First-principles data

With PBEsol on rescaled r2SCAN geometries, we obtain for a free-standing 0.2 nm thick (112) film of diplatinum silicide [I4/mmm, #139] (1 atomic layer, 300 K, current along [1-10]) (remark: not checked against measurements) a ballistic conductance per width of 3.03 G₀/nm, a ballistic conductance per cross-sectional area of 1.16 ×10¹⁵ S/m², a ratio to the bulk's ballistic conductance per area of 2.13 and a ratio to the bulk's conductivity (at the same constant relaxation time) of 2.15.
Calculations on a free-standing 1.06 nm thick (01-12) film of Pt2Al3 [P-3m1] (15 atomic layers, 300 K, current along [2-1-10]) with r2SCAN (remark: not checked against measurements) yield a ballistic conductance per width of 6.52 G₀/nm, a ballistic conductance per cross-sectional area of 0.478 ×10¹⁵ S/m², a ratio to the bulk's ballistic conductance per area of 0.988 and a ratio to the bulk's conductivity (at the same constant relaxation time) of 0.766.
With RPBE on rescaled r2SCAN geometries, we obtain for a free-standing 1.81 nm thick (112) film of niobium monoarsenide [I41md, #109] (16 atomic layers, unlike faces with the top one Nb-terminated, 300 K, current along [1-10]) (remark: not checked against measurements; functionals differ widely on its moments) a ballistic conductance per width (Fermi level shifted by -0.2 eV) of 1.64 G₀/nm, a ballistic conductance per width (Fermi level shifted by -0.1 eV) of 1.71 G₀/nm, a ballistic conductance per width (Fermi level shifted by +0.1 eV) of 2.74 G₀/nm and a ballistic conductance per width (Fermi level shifted by +0.2 eV) of 3.73 G₀/nm.
With PBEsol, we obtain for a free-standing 0.79 nm thick (0001) film of cobalt metal [P63/mmc, #194] (4 atomic layers, with 9.6 Cl atoms/nm² adsorbed in an ordered layer on the top face, 300 K, current along [1-100]) (remark: not checked against measurements; a lower magnetic state may have been missed; the adsorbed atoms are so close that they probably repel and overlap) a ballistic conductance per width of 11.4 G₀/nm, a ballistic conductance per cross-sectional area of 1.12 ×10¹⁵ S/m², a ratio to the bulk's ballistic conductance per area of 1.03, a ratio to the bulk's conductivity (at the same constant relaxation time) of 1.06, a share of the ballistic conductance in the majority spin channel of 47 % and a ratio to the clean film's ballistic conductance (along the same crystal direction) of 0.928.
With PBEsol on rescaled r2SCAN geometries, we obtain for a free-standing 0.64 nm thick (110) film of OsAl [Pm-3m] (3 atomic layers, 300 K, current along [1-10]) (remark: not checked against measurements) a ballistic conductance per width (Fermi level shifted by -0.2 eV) of 8.10 G₀/nm, a ballistic conductance per width (Fermi level shifted by -0.1 eV) of 7.85 G₀/nm, a ballistic conductance per width (Fermi level shifted by +0.1 eV) of 9.27 G₀/nm and a ballistic conductance per width (Fermi level shifted by +0.2 eV) of 7.61 G₀/nm.
Calculations on a free-standing 0.7 nm thick (112) film of Al3Hf [I4/mmm] (D022 structure, 3 atomic layers, 300 K, current along [1-10]) with PBEsol + non-self-consistent spin-orbit coupling on rescaled r2SCAN geometries (remark: not checked against measurements) yield a ballistic conductance per width (Fermi level shifted by -0.2 eV) of 4.42 G₀/nm, a ballistic conductance per width (Fermi level shifted by -0.1 eV) of 4.18 G₀/nm, a ballistic conductance per width (Fermi level shifted by +0.1 eV) of 3.85 G₀/nm and a ballistic conductance per width (Fermi level shifted by +0.2 eV) of 3.47 G₀/nm.
Calculations on a free-standing 3.16 nm thick (010) film of HfSi2 [Cmcm] (21 atomic layers, both faces Si-terminated and cut 2.10 Å above the next Hf layer, 300 K, current along [100]) with RPBE on rescaled r2SCAN geometries (remark: not checked against measurements) yield a ballistic conductance per width (Fermi level shifted by -0.2 eV) of 15.7 G₀/nm, a ballistic conductance per width (Fermi level shifted by -0.1 eV) of 15.6 G₀/nm, a ballistic conductance per width (Fermi level shifted by +0.1 eV) of 15.6 G₀/nm and a ballistic conductance per width (Fermi level shifted by +0.2 eV) of 18.1 G₀/nm.
With RPBE on rescaled r2SCAN geometries, we obtain for a free-standing 3.15 nm thick (100) film of platinum dialuminide [Fm-3m, #225] (21 atomic layers, both faces Al-terminated, 300 K, current along [001]) (remark: not checked against measurements) a ballistic conductance per width of 31.3 G₀/nm, a ballistic conductance per cross-sectional area of 0.762 ×10¹⁵ S/m², a ratio to the bulk's ballistic conductance per area of 0.848 and a ratio to the bulk's conductivity (at the same constant relaxation time) of 0.756.
With PBEsol + non-self-consistent spin-orbit coupling on rescaled r2SCAN geometries, we obtain for a free-standing 1.14 nm thick (111) film of tantalum(III) nitride [Fm-3m, #225] (9 atomic layers, both faces Ta-terminated, 300 K, current along [1-21]) (remark: not checked against measurements) a ballistic conductance per width (Fermi level shifted by -0.2 eV) of 11.7 G₀/nm, a ballistic conductance per width (Fermi level shifted by -0.1 eV) of 12.8 G₀/nm, a ballistic conductance per width (Fermi level shifted by +0.1 eV) of 13.3 G₀/nm and a ballistic conductance per width (Fermi level shifted by +0.2 eV) of 14.0 G₀/nm.
Calculations on a free-standing 1.68 nm thick (10-10) film of dipalladium silicide [P-62m, #189] (21 atomic layers, both faces Pd-terminated and cut 0.34 Å above the next Si layer, 300 K, current along [1-210]) with RPBE on rescaled r2SCAN geometries (remark: not checked against measurements) yield a ballistic conductance per width (Fermi level shifted by -0.2 eV) of 7.90 G₀/nm, a ballistic conductance per width (Fermi level shifted by -0.1 eV) of 6.38 G₀/nm, a ballistic conductance per width (Fermi level shifted by +0.1 eV) of 6.56 G₀/nm and a ballistic conductance per width (Fermi level shifted by +0.2 eV) of 6.61 G₀/nm.
With r2SCAN, we obtain for a free-standing 0.93 nm thick (0001) film of titanium [P63/mmc, #194] (4 atomic layers, 300 K, current along [11-20]) (remark: not checked against measurements; the relaxation wasn't fully converged; magnetic here, unlike the bulk, perhaps spuriously; functionals differ widely on its moments; very sensitive to the Fermi level) a ballistic conductance per width (Fermi level shifted by -0.2 eV) of 5.39 G₀/nm, a ballistic conductance per width (Fermi level shifted by -0.1 eV) of 4.94 G₀/nm, a ballistic conductance per width (Fermi level shifted by +0.1 eV) of 9.34 G₀/nm and a ballistic conductance per width (Fermi level shifted by +0.2 eV) of 12.2 G₀/nm.
With PBEsol + non-self-consistent spin-orbit coupling on rescaled r2SCAN geometries, we obtain for a free-standing 0.65 nm thick (0001) film of Os [P63/mmc] (3 atomic layers, with 7.7 N atoms/nm² adsorbed in an ordered layer on the top face, 300 K, current along [11-20]) (remark: not checked against measurements) a ballistic conductance per width (Fermi level shifted by -0.2 eV) of 8.18 G₀/nm, a ballistic conductance per width (Fermi level shifted by -0.1 eV) of 8.61 G₀/nm, a ballistic conductance per width (Fermi level shifted by +0.1 eV) of 8.81 G₀/nm and a ballistic conductance per width (Fermi level shifted by +0.2 eV) of 8.66 G₀/nm.
Calculations on a free-standing 0.49 nm thick (111) film of triniobium aluminide [Pm-3n, #223] (7 atomic layers, both faces Al-terminated, 300 K, current along [10-1]) with RPBE on rescaled r2SCAN geometries (remark: not checked against measurements; very sensitive to the Fermi level) yield a ballistic conductance per width (Fermi level shifted by -0.2 eV) of 3.65 G₀/nm, a ballistic conductance per width (Fermi level shifted by -0.1 eV) of 4.17 G₀/nm, a ballistic conductance per width (Fermi level shifted by +0.1 eV) of 2.18 G₀/nm and a ballistic conductance per width (Fermi level shifted by +0.2 eV) of 2.65 G₀/nm.
With PBEsol + non-self-consistent spin-orbit coupling on rescaled r2SCAN geometries, we obtain for a free-standing 0.21 nm thick (110) film of AuAl2 [Fm-3m] (1 atomic layer, 300 K, current along [001]) (remark: not checked against measurements) a ballistic conductance per width of 3.43 G₀/nm, a ballistic conductance per cross-sectional area of 1.25 ×10¹⁵ S/m², a ratio to the bulk's ballistic conductance per area of 1.90 and a ratio to the bulk's conductivity (at the same constant relaxation time) of 1.34.
Calculations on a free-standing 0.78 nm thick (10-10) film of Cu2Al3 [P-3m1] (7 atomic layers, both faces Al-terminated, 300 K, current along [0001]) with RPBE on rescaled r2SCAN geometries (remark: not checked against measurements) yield a ballistic conductance per width (Fermi level shifted by -0.2 eV) of 4.92 G₀/nm, a ballistic conductance per width (Fermi level shifted by -0.1 eV) of 5.03 G₀/nm, a ballistic conductance per width (Fermi level shifted by +0.1 eV) of 5.15 G₀/nm and a ballistic conductance per width (Fermi level shifted by +0.2 eV) of 5.04 G₀/nm.
Calculations on a free-standing 1.48 nm thick (0001) film of vanadium disilicide [P6222, #180] (7 atomic layers, 300 K, current along [11-20]) with r2SCAN (remark: not checked against measurements; magnetic here, unlike the bulk, perhaps spuriously) yield a ballistic conductance per width (Fermi level shifted by -0.2 eV) of 4.78 G₀/nm, a ballistic conductance per width (Fermi level shifted by -0.1 eV) of 5.44 G₀/nm, a ballistic conductance per width (Fermi level shifted by +0.1 eV) of 5.22 G₀/nm and a ballistic conductance per width (Fermi level shifted by +0.2 eV) of 5.97 G₀/nm.
Calculations on a free-standing 0.36 nm thick (110) film of Al2Sc [Fd-3m, #227] (3 atomic layers, both faces Al-terminated, 300 K, current along [001]) with PBEsol on rescaled r2SCAN geometries (remark: not checked against measurements) yield a ballistic conductance per width (Fermi level shifted by -0.2 eV) of 3.06 G₀/nm, a ballistic conductance per width (Fermi level shifted by -0.1 eV) of 3.36 G₀/nm, a ballistic conductance per width (Fermi level shifted by +0.1 eV) of 3.08 G₀/nm and a ballistic conductance per width (Fermi level shifted by +0.2 eV) of 2.90 G₀/nm.
With r2SCAN, we obtain for a free-standing 1.16 nm thick (100) film of trimolybdenum silicide [Pm-3n, #223] (9 atomic layers, both faces Mo/Si-terminated, 300 K, current along the less conductive in-plane <100> axis) (remark: not checked against measurements) a ballistic conductance per width of 10.6 G₀/nm, a ballistic conductance per cross-sectional area of 0.709 ×10¹⁵ S/m², a ratio to the bulk's ballistic conductance per area of 0.858 and a ratio to the bulk's conductivity (at the same constant relaxation time) of 0.606.
Calculations on a free-standing 0.71 nm thick (0001) film of tungsten monocarbide [P-6m2, #187] (5 atomic layers, both faces W-terminated, with 6.8 H atoms/nm² adsorbed in an ordered layer on the top face, 300 K, current along [1-100]) with PBEsol on rescaled r2SCAN geometries (remark: not checked against measurements) yield a ballistic conductance per width (Fermi level shifted by -0.2 eV) of 5.90 G₀/nm, a ballistic conductance per width (Fermi level shifted by -0.1 eV) of 6.47 G₀/nm, a ballistic conductance per width (Fermi level shifted by +0.1 eV) of 6.50 G₀/nm and a ballistic conductance per width (Fermi level shifted by +0.2 eV) of 6.05 G₀/nm.
With PBEsol + non-self-consistent spin-orbit coupling on rescaled r2SCAN geometries, we obtain for a free-standing 0.39 nm thick (111) film of tantalum(IV) carbide [Fm-3m, #225] (3 atomic layers, both faces Ta-terminated, 300 K, current along [1-21]) (remark: not checked against measurements) a ballistic conductance per width of 4.74 G₀/nm, a ballistic conductance per cross-sectional area of 0.955 ×10¹⁵ S/m², a ratio to the bulk's ballistic conductance per area of 0.859 and a ratio to the bulk's conductivity (at the same constant relaxation time) of 0.309.
Calculations on a free-standing 0.61 nm thick (001) film of PdSi [Pnma] (8 atomic layers, both faces Si-terminated and cut 0.73 Å above the next Pd layer, 300 K, current along [100]) with r2SCAN (remark: not checked against measurements) yield a ballistic conductance per width of 2.76 G₀/nm, a ballistic conductance per cross-sectional area of 0.349 ×10¹⁵ S/m², a ratio to the bulk's ballistic conductance per area of 0.577 and a ratio to the bulk's conductivity (at the same constant relaxation time) of 0.227.
Calculations on a free-standing 0.74 nm thick (010) film of dinickel silicide [Pnma, #62] (4 atomic layers, 300 K, current along [001]) with RPBE on rescaled r2SCAN geometries (remark: not checked against measurements) yield a ballistic conductance per width (Fermi level shifted by -0.2 eV) of 4.90 G₀/nm, a ballistic conductance per width (Fermi level shifted by -0.1 eV) of 4.64 G₀/nm, a ballistic conductance per width (Fermi level shifted by +0.1 eV) of 6.77 G₀/nm and a ballistic conductance per width (Fermi level shifted by +0.2 eV) of 6.77 G₀/nm.
With r2SCAN, we obtain for a free-standing 4.06 nm thick (110) film of ScAl [Pm-3m, #221] (17 atomic layers, 300 K, current along [001]) (remark: not checked against measurements) a ballistic conductance per width of 19.3 G₀/nm, a ballistic conductance per cross-sectional area of 0.369 ×10¹⁵ S/m², a ratio to the bulk's ballistic conductance per area of 0.972 and a ratio to the bulk's conductivity (at the same constant relaxation time) of 0.882.
Calculations on a free-standing 0.65 nm thick (11-20) film of molybdenum monophosphide [P-6m2, #187] (4 atomic layers, with 5.6 Cl atoms/nm² adsorbed in an ordered layer on the top face, 300 K, current along [0001]) with RPBE on rescaled r2SCAN geometries (remark: not checked against measurements; functionals differ widely on its moments; the adsorbed atoms are so close that they probably repel and overlap) yield a ballistic conductance per width (Fermi level shifted by -0.2 eV) of 4.54 G₀/nm, a ballistic conductance per width (Fermi level shifted by -0.1 eV) of 4.67 G₀/nm, a ballistic conductance per width (Fermi level shifted by +0.1 eV) of 4.47 G₀/nm and a ballistic conductance per width (Fermi level shifted by +0.2 eV) of 5.07 G₀/nm.
Calculations on a free-standing 2.96 nm thick (110) film of elemental rhodium [Fm-3m, #225] (22 atomic layers, 300 K, current along [1-10]) with PBEsol on rescaled r2SCAN geometries (remark: not checked against measurements; functionals differ widely on its moments) yield a ballistic conductance per width of 66.9 G₀/nm, a ballistic conductance per cross-sectional area of 1.76 ×10¹⁵ S/m², a ratio to the bulk's ballistic conductance per area of 0.758 and a ratio to the bulk's conductivity (at the same constant relaxation time) of 0.613.
With PBEsol on rescaled r2SCAN geometries, we obtain for a free-standing 0.62 nm thick (111) film of NiSi2 [Fm-3m] (6 atomic layers, both faces Si-terminated and cut 0.78 Å above the next Ni layer, with 8 H atoms/nm² adsorbed in an ordered layer on the top face, 300 K, current along [1-21]) (remark: not checked against measurements) a ballistic conductance per width of 4.49 G₀/nm, a ballistic conductance per cross-sectional area of 0.559 ×10¹⁵ S/m², a ratio to the bulk's ballistic conductance per area of 0.919, a ratio to the bulk's conductivity (at the same constant relaxation time) of 0.639 and a ratio to the clean film's ballistic conductance (along the same crystal direction) of 0.844.
Calculations on a free-standing 0.76 nm thick (111) film of CoSi [P213] (12 atomic layers, unlike faces with the top one Co-terminated and cut 0.71 Å above the next Si layer, with 3 O atoms/nm² adsorbed in an ordered layer on the top face, 300 K, current along [10-1]) with RPBE on rescaled r2SCAN geometries (remark: not checked against measurements; functionals differ widely on its moments) yield a ballistic conductance per width of 1.80 G₀/nm, a ballistic conductance per cross-sectional area of 0.181 ×10¹⁵ S/m², a ratio to the bulk's ballistic conductance per area of 2.39, a ratio to the bulk's conductivity (at the same constant relaxation time) of 1.77, a share of the ballistic conductance in the majority spin channel of 49 % and a ratio to the clean film's ballistic conductance (along the same crystal direction) of 0.674.
With RPBE on rescaled r2SCAN geometries, we obtain for a free-standing 4.01 nm thick (110) film of ruthenium monoaluminide [Pm-3m, #221] (19 atomic layers, 300 K, current along [1-10]) (remark: not checked against measurements; a slightly lower magnetic state may exist) a ballistic conductance per width (Fermi level shifted by -0.2 eV) of 53.8 G₀/nm, a ballistic conductance per width (Fermi level shifted by -0.1 eV) of 51.5 G₀/nm, a ballistic conductance per width (Fermi level shifted by +0.1 eV) of 44.9 G₀/nm and a ballistic conductance per width (Fermi level shifted by +0.2 eV) of 37.6 G₀/nm.
With PBEsol + non-self-consistent spin-orbit coupling on rescaled r2SCAN geometries, we obtain for a free-standing 1.32 nm thick (110) film of Os2Al3 [I4/mmm, #139] (6 atomic layers, 300 K, current along [1-1-1]) (remark: not checked against measurements) a ballistic conductance per width (Fermi level shifted by -0.2 eV) of 6.68 G₀/nm, a ballistic conductance per width (Fermi level shifted by -0.1 eV) of 6.17 G₀/nm, a ballistic conductance per width (Fermi level shifted by +0.1 eV) of 4.52 G₀/nm and a ballistic conductance per width (Fermi level shifted by +0.2 eV) of 3.62 G₀/nm.
With PBEsol + non-self-consistent spin-orbit coupling on rescaled r2SCAN geometries, we obtain for a free-standing 1.12 nm thick (110) film of wolfram [Im-3m, #229] (5 atomic layers, with 7 Cl atoms/nm² adsorbed in an ordered layer on the top face, 300 K, current along [001]) (remark: not checked against measurements; the adsorbed atoms are so close that they probably repel and overlap) a ballistic conductance per width of 10.9 G₀/nm, a ballistic conductance per cross-sectional area of 0.754 ×10¹⁵ S/m², a ratio to the bulk's ballistic conductance per area of 0.847, a ratio to the bulk's conductivity (at the same constant relaxation time) of 0.613 and a ratio to the clean film's ballistic conductance (along the same crystal direction) of 0.672.
With PBEsol on rescaled r2SCAN geometries, we obtain for a free-standing 1.22 nm thick (100) film of PtAl [P213] (10 atomic layers, both faces Al/Pt-terminated and cut 0.92 Å above the next Al/Pt layer, with 4.2 Cl atoms/nm² adsorbed in an ordered layer on the top face, 300 K, current along the more conductive in-plane <100> axis) (remark: not checked against measurements) a ballistic conductance per width (Fermi level shifted by -0.2 eV) of 5.37 G₀/nm, a ballistic conductance per width (Fermi level shifted by -0.1 eV) of 3.52 G₀/nm, a ballistic conductance per width (Fermi level shifted by +0.1 eV) of 4.74 G₀/nm and a ballistic conductance per width (Fermi level shifted by +0.2 eV) of 4.92 G₀/nm.
With RPBE on rescaled r2SCAN geometries, we obtain for a free-standing 0.36 nm thick (101) film of Ru2Al3 [I4/mmm, #139] (6 atomic layers, both faces Al-terminated and cut 0.58 Å above the next Al layer, 300 K, current along [010]) (remark: not checked against measurements; partly reconstructed from the ideal cut) a ballistic conductance per width of 2.88 G₀/nm, a ballistic conductance per cross-sectional area of 0.610 ×10¹⁵ S/m², a ratio to the bulk's ballistic conductance per area of 1.28 and a ratio to the bulk's conductivity (at the same constant relaxation time) of 0.851.